According to ωB97M-V/C-PCM//B3LYP-D4, the aqueous cleavage of the Si-O bond of Si(CH3)2F-OSiH3 (a cluster model of a low-k organosilicate) by F⁻ (3 further explicit waters, etchant at 1 mol/L, associative path) (remark: this method missed its lab check) has a Gibbs free energy of the reactant complex relative to the separated reactants at 25 °C of 47.7 kJ mol⁻¹, a ΔG_TS1 relative to the sum of the isolated reactants (Si–F bond making, T = 25 °C) of 47.8 kJ mol⁻¹, a free energy of the adduct intermediate relative to the isolated reactants at 25 °C of 35.8 kJ mol⁻¹, a Gibbs energy of the Si–O cleavage transition state (TS2) at 25 °C measured from the reactants at infinite separation of 71.5 kJ mol⁻¹ and a relative free energy of the product complex (PC) at 25 °C, with the sum of the isolated reactants set to zero of 46.1 kJ mol⁻¹.

According to PBE0-D3(BJ)/SMD//B3LYP-D4, the hydrolysis of the Si–N linkage of the Si(OH)2-NH moiety in a ring-shaped silicon nitride model cluster, Si(OH)2NH(SiH2NH)3, in water with H3O⁺ acting as the acid (3 further explicit waters, etchant at 1 mol/L, associative path) (remark: this method missed its lab check) has a Gibbs free energy of the reactant complex relative to the separated reactants at 25 °C of 14.3 kJ mol⁻¹, a ΔG_TS1 relative to the sum of the isolated reactants (Si–O bond making, T = 25 °C) of 41.9 kJ mol⁻¹, a Gibbs energy change from the separated reactants to the first intermediate (adduct) at 25 °C of 38.7 kJ mol⁻¹, a Gibbs free energy change from the separated reactants to the second intermediate, an adduct, at 25 °C of 42.2 kJ mol⁻¹ and a relative free energy of the product complex (PC) at 25 °C, with the sum of the isolated reactants set to zero of -34.0 kJ mol⁻¹.